Q: What does PBEsol give for Cd5Se3Te2 [Imm2] (remark: doubtful: the gap is so narrow that the bands may be inverted)?
A: The mean electron effective mass is 0.04 m_e.

Task: estimate the MACE-MPA-0 (machine-learned potential) result for PtNb2Ta3 [Cmmm] (remark: doubtful: the cell and its end members may not have kept one structure).
Answer: energy of mixing from Nb5Pt and Ta5Pt in the Cmmm structure -31.83 meV/atom

Task: estimate the PBEsol result for Pd3PtGe2 [C2/c] (remark: doubtful: it relaxed to a cell whose proportions differ from the given one's by over 8%).
Answer: formation energy -0.5 eV/atom

Q: What does SOGGA give for the (001) surface plane of InLa8Mg2 [C2/m] (7.6 Å film)?
A: The work function is 3.0 eV.

Q: What does r²SCAN give for the (100) surface plane of Co2La2Mg [P4/mbm] (10.9 Å film)?
A: The surface energy is 0.6 J/m2.

Task: estimate the PBEsol result for Zn-site Hg in Zn3PdPt2Zr3 [P31m] (1 in 9).
Answer: substitution energy 0.3 eV

Task: estimate the HSE06 result for the (010) surface plane of NaPSe3 [C2/m] (7.7 Å film).
Answer: mean distance to the nearest neighbour 2.317 Å, distance between the film's outermost nuclei 7.330 Å and shortest distance between two atoms 2.111 Å

Task: estimate the LDA result for Sb substituting for P in Rh4SiP [R-3m] (1 in 4).
Answer: density of states within about 0.4 eV of the Fermi level 0.607 states/eV per atom

Q: What does rev-vdW-DF2 give for a neutral Se-on-Co antisite defect in a sheet of PtCoSe4 (36-atom cell)?
A: The density of states within about 0.4 eV of the Fermi level is 0.673 states/eV per atom.

Task: estimate the SCAN+rVV10 result for Co9Se8 [I4/mmm].
Answer: density of states within about 0.4 eV of the Fermi level 0.512 states/eV per atom

Q: What does HSEsol give for the (110) surface plane of NiMoP [Pnma] (9.2 Å film)?
A: The calculated band gap is 0.0 eV.
In the lab, bulk NiMoP (Fe2P type, P-62m) shows a band gap of 0 eV (a metal, no gap).

Q: What does optB88-vdW give for a neutral As vacancy in In5GaP4As2 [P-4m2] (24-atom cell, from the pure elements) (remark: doubtful: it includes the strain energy of another functional's geometry)?
A: The formation energy is 1.8 eV.

Q: What does HSE06 give for Ba8Sb4OH2 [I4/mmm]?
A: The calculated widest gap near the Fermi level is 1.185 eV and the calculated gap between filled and empty levels is 1.185 eV.

Task: estimate the r²SCAN result for the (11-20) surface plane of Ga3AuSc2 [P3m1] (8.6 Å film).
Answer: mean distance to the nearest neighbour 2.653 Å, distance between the film's outermost nuclei 6.885 Å and shortest distance between two atoms 2.527 Å

Q: What does HSE06 give for a neutral Si-on-N antisite (next to 2 Si) in SnGeSi4N8 [I-4] (28-atom cell)?
A: The calculated widest gap near the Fermi level is 1.222 eV, the calculated gap between filled and empty levels is 1.104 eV, the net spin moment of the cell is 1 μB and the largest spin moment on one atom is 0.184 μB.

Q: What does HSE12+SOC give for the (11-20) surface of Na2ThF6 [P-31m] (8.4 Å film)?
A: The calculated smallest direct gap is 7.865 eV.